[r²SCAN] InAl5As5Sb [Cm]: computed min. direct gap = 1.467 eV